Calculated properties

Task: estimate the r2SCAN+rVV10 result for a cubic MgO (100) slab model (rock salt, Fm-3m, 8 cation layers, no substrate) (2×2 lateral supercell (A = 35 Å²), top and bottom surfaces each carrying 2 HF) (remark: not checked against measurements; sensitive to the arrangement of H).
Answer: magnitude of the difference between its faces' vacuum levels 0.00 eV and change in ionisation energy from the bare film (from the bulk band edge, mean of both faces) 1.12 eV

Q: What does transition-state theory on rev-vdW-DF2//r2SCAN+rVV10 give for the reaction HfCp(NMe2)3 → Hf(C5H5)(NMe2)2* + NMe2* (HfCp(NMe2)3 = (cyclopentadienyl)tris(dimethylamido)hafnium) at a full inhibitor layer of hexanethiol (bound by HexSH → C6H13S* + ½ H2; 6.1 per nm²) on bare tungsten(110) (surface cell area 1.48 nm², p = 10 Pa) (remark: not checked against measurements; a structure isn't fully relaxed; a surface atom is drawn up, over an unknown barrier; from a constrained structure, not a true saddle; the final products' energy is unknown; with estimated vibrations)?
A: The log10 of the net rate per site in s⁻¹, ignoring competing reactions (150 °C) is -127.8, the log10 of the net rate per site in s⁻¹, ignoring competing reactions (250 °C) is -104.7 and the log10 of the net rate per site in s⁻¹, ignoring competing reactions (350 °C) is -89.0.